Crystal & Theory & Remark & Result \\
\hline
a-In-Ga-Zn-O (In:Ga:Zn = 5:1:3) containing an O_i defect & HISS & a learned potential made the glass; not checked against measurements, and a related check on crystals missed & standard deviation over sites of the transition level (0/-2) 0.13 eV \\
a-In-Si-Zn-O (In:Si:Zn = 3:1:2) containing an H_i defect & HSE06 (relaxed in HSE06) & a learned potential made the glass; not checked against measurements; the RPA puts such levels lower in energy & standard deviation over sites of the transition level (+1/-1, counting only the hydride at -1) 0.29 eV \\
O-vacancy defect in a-In-Ga-Zn-O of metal composition In:Ga:Zn = 1:2:1 (atomic) & DD-PBE0 & a learned potential made the glass; not checked against measurements & standard deviation over sites of the transition level (+2/0, after any downhill hop at each charge) 0.31 eV \\